HSEsol predicts that In2Ga5N7 (R3m, no. 160) has a computed min. direct gap of 1.383 eV and a directionally averaged hole effective mass (harmonic mean) of 0.564 mₑ.
optB88-vdW gives Ag2LiAsTe2Se2 (C2, no. 5) (remark: doubtful: it includes the strain energy of another functional's geometry) a formation energy from the elements of -0.18 eV atom⁻¹.
r2SCAN+D3(BJ) predicts that AuGaTe2 (P1) (-1% biaxial strain in the (001) plane) has a frequency of the lowest Γ-point optical mode (negative values denote imaginary frequencies) of 27.03 cm^-1.
DFT-PBEsol predicts that CaPb2SnTe4 (P4/mmm) has a C13 of 6.87 GPa, a C33 of 113.7 GPa, a C44 of 13.83 GPa, a Poisson's ratio (Voigt–Reuss–Hill average) of 0.254, an isotropic aggregate V_P of 3.374 km s⁻¹ and an isotropic aggregate V_S of 1.938 km s⁻¹.
HISS+SOC predicts that Mg3MoAs4 (Pmn21, no. 31) has a volume per atom of 25.9 A^3/atom.
DFT-HSE06 gives LaYCu2O2Te2 (P4mm, no. 99) a computed E_gap of 1.99 eV.
DFT-PBEsol predicts that ScZrMn4 (F-43m, no. 216) has a B_0 of 194 GPa.
DFT-PBEsol predicts that Ba2Zn2Sb2O (P63/mmc, no. 194) (remark: doubtful: two programs disagree under PBEsol) has an ε_s of 21.0.
r2SCAN+rVV10 predicts that TaNbRh4Al6 (I4/mmm) has a formation energy from the elements of -0.86 eV atom⁻¹.
DFT (LDA) predicts that InGa2P3 (P3m1) (+1.6% biaxial strain in the (0001) plane, other dimensions held) has a strain-induced change in total energy of 6.654 meV/atom and a mean in-plane stress σ_∥ (positive = tensile) of 3.003 GPa.
DFT-PBEsol gives SrInAlGe2 (P3m1, no. 156) a ρλ along the c-axis of 104.2 10⁻¹⁶ Ω m², a Poisson's ratio (Voigt–Reuss–Hill average) of 0.261, an isotropic aggregate V_P of 4.251 km s⁻¹, an isotropic aggregate V_S of 2.418 km s⁻¹ and an elastic Debye temperature θ_D of 275.9 K.
SCAN+rVV10 predicts that Rb2AgInI4 (P2/m, no. 10) has a computed min. direct gap of 2.945 eV.
DFT-HSE06 gives V2Rh3 (Immm, no. 71) (at p = 12 GPa) (remark: without LO-TO splitting) a top zone-centre optical mode of 307 cm^-1.
r2SCAN+SOC predicts that SrAl2S4 (strontium thioaluminate) (I422, no. 97) has a computed E_gap of 4.34 eV.
MACE-MPA-0 (machine-learned potential) gives Ta2SiC (P63/mmc, no. 194) a formation energy from the elements of -0.55 eV atom⁻¹.
DFT-PBEsol gives Sn2Ge3C (P3m1, no. 156) ((10-10) in-plane biaxial strain of +1.2%) a frequency of the lowest Γ-point optical mode (negative values denote imaginary frequencies) of 43.52 cm^-1.
DFT-HSE06 gives InGaAsSb (R3m, no. 160) (remark: doubtful: it includes the strain energy of another functional's geometry) a formation energy from the elements of -0.22 eV atom⁻¹.
DFT-HSE06 gives ScNiGe (P-62m, no. 189) (remark: doubtful: it includes the strain energy of another functional's geometry) a formation energy from the elements of -0.83 eV atom⁻¹.
DFT-r2SCAN predicts that Ba2BeN2 (I4/mmm, no. 139) (remark: doubtful) has an ε_s of 35.0.
rVV10 predicts that ZrSnTe4 (P2/m, no. 10) has a frequency of the lowest Γ-point optical mode (negative values denote imaginary frequencies) of 29.23 cm^-1.
DFT-HSE06 gives HfZr4 (I4/m, no. 87) a frequency of the lowest Γ-point optical mode (negative values denote imaginary frequencies) of 86.67 cm^-1.
DFT-r2SCAN gives MgZnO2 (P-4m2, no. 115) (+1% strain applied along the [001] axis) a strain-induced change in total energy of 0.220 meV/atom and a stress along the uniaxial loading direction (positive for tension) of 0.615 GPa.
DFT (LDA) gives NO2 (nitrogen dioxide) (Im-3, no. 204) (at p = 3 GPa) a computed E_gap of 2.70 eV.
Measurements on Sr2SnS4 (orthorhombic) find a density of 3.66 g/cm³ (calculated from larger X-ray cell). DFT-r2SCAN predicts that Sr2SnS4 (P21/m) has a ρ_calc of 3.671 g/cm3, a mean NN distance of 2.556 angstrom, an a-axis lattice constant of 7.000 angstrom, a cell parameter along the b axis of 6.948 angstrom, a unit cell dimension c of 8.243 angstrom and an interaxial angle β in the conventional cell of 107.7 deg.